Calculated properties

Within r2SCAN+rVV10, C<sub>10</sub>H<sub>13</sub>NO<sub>4</sub> in P-1 is found to have a ΔE(VB1–VB2) of 0.08 eV.
K3Er2BiTe6 in C2/m was studied in r2SCAN+rVV10, where its ΔE(VB1–VB2) equals 0.00 eV.
Within r²SCAN, Ca<sub>7</sub>H<sub>12</sub>I<sub>2</sub> in P-6 is found to have a ΔE(VB1–VB2) of 0.03 eV.
Within r2SCAN+rVV10, Fr<sub>2</sub>TlGaCl<sub>6</sub> in Fm-3m is found to have a ΔE(VB1–VB2) of 0.84 eV.
Li<sub>2</sub>Ge<sub>4</sub>O<sub>9</sub> in Pca2<sub>1</sub> was studied in r²SCAN, where its ΔE(VB1–VB2) equals 0.00 eV.
TlAlI<sub>4</sub> in P2<sub>1</sub>/c was studied in r2SCAN+rVV10, where its ΔE(VB1–VB2) equals 0.00 eV.
Within r²SCAN, ZrTiO4 in P21212 is found to have a ΔE(VB1–VB2) of 0.00 eV.
Within r2SCAN+rVV10, RbMgBrCl<sub>2</sub> in P4/mmm is found to have a ΔE(VB1–VB2) of 0.00 eV.
C<sub>8</sub>H<sub>6</sub>N<sub>6</sub>O<sub>5</sub> in P-1 was studied in r2SCAN+rVV10, where its ΔE(VB1–VB2) equals 0.01 eV.
C<sub>21</sub>H<sub>16</sub>ClNO in P-1 was studied in r2SCAN+rVV10, where its ΔE(VB1–VB2) equals 0.00 eV.
Within r²SCAN, TlIF<sub>4</sub> in C2/c is found to have a ΔE(VB1–VB2) of 0.01 eV.
Within r2SCAN+rVV10, Rb<sub>3</sub>Tm<sub>2</sub>SbTe<sub>6</sub> in C2/m is found to have a ΔE(VB1–VB2) of 0.16 eV.
Within r²SCAN, ordered Na<sub>0.5</sub>Li<sub>0.5</sub>AsS<sub>2</sub> in P1 is found to have a ΔE(VB1–VB2) of 0.22 eV.
Within r²SCAN, Mg<sub>4</sub>P<sub>6</sub>N<sub>12</sub>Se in I-43m is found to have a ΔE(VB1–VB2) of 0.00 eV.
ordered Hg<sub>0.75</sub>Cd<sub>0.25</sub>F<sub>2</sub> in Pm-3m was studied in r²SCAN, where its ΔE(VB1–VB2) equals 0.00 eV.
Cs3LaU2O9 in P-3m1 was studied in r²SCAN, where its ΔE(VB1–VB2) equals 0.00 eV.
Cs2Mg2InCl7 in I4/mmm was studied in r2SCAN+rVV10, where its ΔE(VB1–VB2) equals 0.67 eV.
Within r²SCAN, AgAl<sub>11</sub>O<sub>17</sub> in Ama2 is found to have a ΔE(VB1–VB2) of 0.00 eV.
SrBi<sub>2</sub>Al<sub>2</sub>O<sub>7</sub> in R32 was studied in r²SCAN, where its ΔE(VB1–VB2) equals 0.00 eV.
Within r2SCAN+rVV10, Na4PbGe2Se6 in C2 is found to have a ΔE(VB1–VB2) of 0.60 eV.
Within r²SCAN, Na<sub>2</sub>CaThF<sub>8</sub> in I-4m2 is found to have a ΔE(VB1–VB2) of 0.06 eV.
Within r²SCAN, KNa<sub>2</sub>PO<sub>3</sub>S in Cm is found to have a ΔE(VB1–VB2) of 0.08 eV.
PbAl<sub>4</sub>O<sub>7</sub> in Pmn2<sub>1</sub> was studied in r²SCAN, where its ΔE(VB1–VB2) equals 0.00 eV.
Within r²SCAN, sodium yttrium borohydride in Cmcm is found to have a ΔE(VB1–VB2) of 0.00 eV.